Q: What does r²SCAN+rVV10 give for PdSi₃P₄ (space group I-42m, no. 121)?
A: The ρ is 3.60 g/cm3, the E_hull (compound itself excluded from the hull) is 34 meV/atom and the cohesion energy is 4.38 eV/atom.

Task: estimate the r²SCAN+rVV10 result for BaSbO₃ (space group Fm-3m, no. 225).
Answer: ρ 6.74 g/cm3, E_hull (compound itself excluded from the hull) 39 meV/atom and cohesion energy 4.99 eV/atom

Q: What does r2SCAN give for Th₂Al₂C₃ (space group Pnnm, no. 58)?
A: The ρ is 8.32 g/cm3, the E_hull (compound itself excluded from the hull) is -46 meV/atom, the cohesion energy is 6.44 eV/atom and the density of states at the Fermi level is 0.06 per eV per atom.

Q: What does r2SCAN give for MgHf₄Se₈ (space group R-3m, no. 166)?
A: The ρ is 7.24 g/cm3, the E_hull (compound itself excluded from the hull) is 22 meV/atom, the cohesion energy is 5.13 eV/atom and the density of states at the Fermi level is 0.34 per eV per atom.

Q: What does r²SCAN+rVV10 give for K₂SrBe₂F₈ (space group R-3m, no. 166)?
A: The ρ is 3.35 g/cm3, the E_hull (compound itself excluded from the hull) is -5 meV/atom and the cohesion energy is 5.08 eV/atom.

Task: estimate the r²SCAN+rVV10 result for ordered ZrNI₀.₅Cl₀.₅ (space group Pmmn, no. 59).
Answer: ρ 4.72 g/cm3, E_hull (compound itself excluded from the hull) 39 meV/atom and cohesion energy 5.94 eV/atom

Task: estimate the r²SCAN+rVV10 result for CsGa2SbSe2 (space group P-4m2).
Answer: ρ 5.20 g/cm3 and cohesion energy 3.26 eV/atom

Task: estimate the r2SCAN result for ScOBr (space group Pmmn, no. 59).
Answer: ρ 3.72 g/cm3, E_hull (compound itself excluded from the hull) -38 meV/atom and cohesion energy 5.79 eV/atom

Q: What does r2SCAN give for RbLuSe₂ (space group R-3m, no. 166)?
A: The ρ is 5.90 g/cm3, the E_hull (compound itself excluded from the hull) is -177 meV/atom and the cohesion energy is 4.49 eV/atom.

Task: estimate the r2SCAN result for TaZnAl₂ (space group I4/mmm, no. 139).
Answer: ρ 7.99 g/cm3, cohesion energy 4.38 eV/atom and density of states at the Fermi level 0.364 per eV per atom

Task: estimate the PBEsol result for Sr2Pd2GeP (space group P-6m2).
Answer: ρ 6.01 g/cm3 and density of states at the Fermi level 0.68 per eV per atom

Task: estimate the r2SCAN result for Ga₂GeTe (space group I-42d, no. 122).
Answer: ρ 5.32 g/cm3, E_hull (compound itself excluded from the hull) -19 meV/atom and cohesion energy 3.20 eV/atom